Calculated properties

heavily doped InP (F-43m) with 3.12% substitution of In by Mg ([Mg] = 6.1×10²⁰ cm⁻³), periodic impurity array (q = 0), undoped r2SCAN+rVV10 latt. params., w/o SOC by HSE06 on r2SCAN geometries (remark: not checked against measurements) → relative band velocity at EF (doped/undoped, with the dopant-array band-folding correction) 0.98, spectral weight of the unfolded band at the Fermi surface 99 %, Mg contribution to the band at the Fermi level 0.3 %, percentage contribution of the replaced atom to the undoped band at the Fermi level 0.8 %
SiGe (F-43m) with C on 3.7% of the Ge sites (8.7×10²⁰ cm⁻³), ordered alloy, periodic array of neutral dopants, at the undoped r2SCAN lattice, no spin-orbit coupling by HSE06 on r2SCAN geometries (remark: not checked against measurements) → folding-corrected conduction band slope dE/dk relative to the undoped band's, at the energy one electron per dopant would fill up to 0.97, spectral weight retained by the unfolded CB at the energy that one electron per dopant would fill it to 90 %, C character of the conduction band at the Fermi level corresponding to one electron per dopant 2.5 %, projected weight of the undoped conduction band on the atom to be replaced, at the level one electron per dopant would reach 2.0 %
P-4m2 Si₃Ge with 1.9×10²⁰ In atoms/cm³ occupying 1.56% of the Ge positions, ordered alloy, neutral dopants in a periodic supercell, undoped r2SCAN lattice parameters, without SOC by LAK on r2SCAN geometries (remark: not checked against measurements; the mass is rough, as the band is strongly mixed) → relative band velocity at EF (doped/undoped, with the dopant-array band-folding correction) 0.91
InAs (space group F-43m) doped with Mg to 1.1×10²¹ cm⁻³ (6.25% substitution of In), periodic impurity array (q = 0), undoped r2SCAN+rVV10 latt. params., w/o SOC by r²SCAN (remark: not checked against measurements) → relative band velocity at EF (doped/undoped, with the dopant-array band-folding correction) 0.94, spectral weight of the unfolded band at the Fermi surface 97 %, Mg contribution to the band at the Fermi level 0.7 %, percentage contribution of the replaced atom to the undoped band at the Fermi level 1.7 %